Compound  Space group  System  Functional  Result  measured
Fe<sub>3</sub>ZnCd<sub>2</sub>  P4/mmm  -  HSE06  magnetization M 1.45 μ_B/atom  -
MnFe<sub>3</sub>N<sub>4</sub>  Pmm2  -  MACE-MPA-0 (machine-learned potential)  ΔE relative to the I-42m configuration -7.834 meV atom⁻¹  -
Pd2As  Cmc21  -  LDA  density of states within about 0.4 eV of the Fermi energy 0.391 states/eV per atom  -
Ti5NbCo6  Immm  -  r²SCAN  density of states within about 0.4 eV of the Fermi energy 0.817 states/eV per atom; G<sub>VRH</sub> 48.89 GPa; VRH-averaged elastic modulus E 135.5 GPa; Poisson's ratio (Voigt–Reuss–Hill average) 0.385; longitudinal sound velocity v<sub>l</sub> (polycrystalline) 5.974 km s⁻¹; polycrystalline transverse sound velocity 2.580 km s⁻¹  -
C<sub>4</sub>N<sub>5</sub>S<sub>3</sub>  P-1  external pressure of 4.5 GPa  PBEsol+D3  density of states within about 0.4 eV of the Fermi energy 0.149 states/eV per atom  -
Ti<sub>6</sub>Ge<sub>2</sub>Pt  P-62m  -  HSE06  calculated VBM–CBM gap 0.00 eV  -
Sr<sub>2</sub>ZrTaO<sub>6</sub>  I4/m  -  r²SCAN  mass per unit volume 6.681 g/cm^3; mean nearest-neighbour distance 2.148 angstrom; cell length a 5.727 angstrom; c-axis lattice parameter 8.236 angstrom; mean distance between the tantalum site and the 6 closest atoms 2.011 angstrom  -
Pd6AlPb  Amm2  -  PET-OMat-S (machine-learned potential)  cell volume per atom 16.2 A^3/atom  -
hafnium oxide  Fm-3m  cell parameters taken from NpO<sub>2</sub>  r²SCAN  bulk modulus K 95 GPa  unstrained HfO2 (PbCl2 type, Pnma): bulk modulus = 340 GPa
tungsten diboride  R-3m  -  LDA  ΔH<sub>f</sub> -0.40 eV/atom  -
AlNb<sub>2</sub>Mo  P4/mmm  -  PBEsol  bulk modulus K 183 GPa  -
dicalcium manganate  I4/mmm  cell parameters taken from Ca<sub>2</sub>TaO<sub>4</sub>  HSE06  largest on-site spin moment 2.807 μB  unstrained Ca2MnO4 (tetragonal, I4/mmm): ordered moment = 2 μB (for Mn, 4.2 K)